With HSE06 on r2SCAN geometries, we obtain for an O atom (bonded to 2 Ga and 1 Zn at 1.81 to 1.96 Å) in amorphous-phase InGaZnO₄ (defect-free, quenched sample 3) (remark: such values missed their lab check; a learned potential made the glass) a ¹⁷O NMR quadrupolar coupling parameter C_Q of 6.04 MHz.